| Crystal | System | Method | Remark | O 1s binding energy shift in the initial-state approximation, relative to the O mean in the pristine film [eV] | O 1s binding energy shift without final-state effects, relative to the same atom in the absence of the defect [eV] |
|---|---|---|---|---|---|
| amorphous InGaZnO4 of low density (5.24 g/cm³) | O atom (bonded to 1 In, 1 Ga and 1 Zn; 2.59 Å from the defect) at interstitial H (charge -1; as H on metal; nearest metals In at 1.9 Å, In at 2.1 Å, Ga at 3.1 Å, Ga at 3.1 Å and Zn at 3.4 Å) | DFT (r2SCAN) | not checked against measurements; a learned potential made the glass; usually not the lowest form at this charge; without the cell's charged background, about 0.2 eV higher per unit of positive charge; with the core hole its sign may differ | -0.49 | -0.03 |